Simulation summary

Cd2In6O12Sr2Te (Fmm2) was studied in r2SCAN (remark: doubtful), where its static εr equals 9.1. Ca3S8SiSr3 (R-3m) was studied in PBEsol (remark: doubtful), where its static εr equals 11.0. AlBeInSe4 (I-4) was studied in r2SCAN, where its static εr equals 9.1. Within PBEsol, Li2TiN2 (P-3m1) (remark: doubtful) is found to have a static εr of 106.5. Within LDA, PbFCl-type LaSeF (P4/nmm) (remark: doubtful) is found to have a static εr of 16.9. O5RbSr2Ta (Immm) was studied in PBEsol, where its static εr equals 20.5. Within PBEsol, K2LaTe4Y (P2/m) is found to have a static εr of 13.3. AlSbO4 (P21/c) (on the lattice of ScSbO4) was studied in PBEsol (remark: doubtful), where its static εr equals 20.7. Experimentally, unstrained AlSbO4 (P42/mnm) has a static permittivity of 6.3 (ceramic, at 4 GHz). Within PBEsol, In4La3S12Y (Pm) is found to have a static εr of 24.5. Within r2SCAN, AsB2P (P-4m2) is found to have a static εr of 9.2. As2Ca2Sr (P-3m1) (-2.4% equibiaxial strain in (0001)) was studied in r²SCAN+D3(BJ)-ATM, where its static εr equals 12.2. Within PBEsol, CdGeK2S4 (I-4) is found to have a static εr of 12.1. Within LDA, MgYInSiO6 (R3) is found to have a static εr of 29.8. CaO2 (Pna2_1) (-3% equibiaxial strain in (001)) was studied in r²SCAN+D3(BJ)-ATM, where its static εr equals 8.6. BeLiO4V (I-4) (+2.25% equibiaxial strain in (100)) was studied in PBEsol, where its static εr equals 7.9. Within PBEsol, KRb3Se4Zn2 (Cm) is found to have a static εr of 8.7. Cs2LiIrBr6 (P-3m1) was studied in r2SCAN, where its static εr equals 7.0. CaTiF6 (C2/m) was studied in PBEsol, where its static εr equals 6.5. Within PBEsol, Rb2LiZrOF5 (I4mm) is found to have a static εr of 9.4. Within r2SCAN, O4ScV (P2/c) (-2.4% [010] uniaxial strain, lateral dimensions fixed) (remark: doubtful: two programs disagree under PBEsol) is found to have a static εr of 29.0. TiGe3C4 (P3m1) was studied in PBEsol, where its static εr equals 15.4. Al2Se5 (I4/m) (+0.5% equibiaxial strain in (001)) was studied in PBEsol+D3(BJ)-ATM, where its static εr equals 20.1. Within PBEsol, BeCdSe2 (Cm) (at 0.5 GPa) is found to have a static εr of 10.0. Within r2SCAN, Lu2In2GaN5 (R-3m) is found to have a static εr of 44.2. CsGaInO4Rb (I-4) was studied in r2SCAN, where its static εr equals 11.3. AlCsS2 (C2/c) (+2.4% [010] uniaxial strain, lateral dimensions fixed) was studied in PBEsol, where its static εr equals 8.4. Within PBEsol, GaKO2 (P6_3/mmc) (cell parameters taken from KScO2) is found to have a static εr of 18.2. Within r2SCAN, CsI4K2Rb (P2/m) is found to have a static εr of 5.1. AlHg2KS4 (I222) (pressure: 1.5 GPa) was studied in r2SCAN, where its static εr equals 9.6. Within PBEsol+U+D3(BJ)-ATM, zinc-blende SZn is found to have a static εr of 8.5. In experiments on it, the static permittivity is 8.37 (cubic, single crystal, 298 K). Within PBEsol, LuO4Y (Cm) is found to have a static εr of 11.4. AgInTe2 (I-42m) was studied in r2SCAN, where its static εr equals 11.3. In the lab, AgInTe2 (I-42d) shows a static permittivity of 8.1 (300 K, E perpendicular to [111]).